Compound, Case, Theory, Remark, Result
subsurface interstitial F under the Mo(110) surface, "the most weakly bound atom of an adsorbed layer of 10.7 F atoms/nm² (6 per cell), with the others left on the surface, most stable site 2.15 to 4.3 Å deep", rev-vdW-DF2, -, frequency ν of the softest of the three localized F modes with the host held fixed 313 cm-1; middle of the three vibrational frequencies of F (host atoms fixed) 487 cm-1; vibrational wavenumber of F in the frozen host (highest of its three modes) 522 cm-1
additional F atom in a-Ti₄₂C₁₇N₄₁, "in one cell, at the highest saddle of the easiest endless path, with nearby atoms Ti 1.97, Ti 2.23, N 2.37 Å away", r2SCAN, "a learned potential made the glass; no mode is imaginary here, as the unstable one also moves the host", "frequency of the lowest of three localized F vibrations with the host held fixed 152 cm-1; F vibrational frequency (host atoms fixed, middle of three modes) 311 cm-1; vibrational frequency ν_max of F (highest of 3 modes, fixed host) 450 cm-1"